crystal, case, method, remark, interatomic screening function at 1.4 Å separation, interatomic screening function at 1.5 Å separation, interatomic screening function at 1.6 Å separation, interatomic screening function at 1.8 Å separation, interatomic screening function at 2 Å separation, interatomic screening function at 2.2 Å separation
free pair of neutral tin and barium atoms, "lowest state found, V(r)/(Z_1Z_2e²/4πε_0r)", scalar-relativistic r2SCAN, not checked against measurements, 0.00236, 0.00176, 0.00131, 0.000687, 0.000327, 0.000125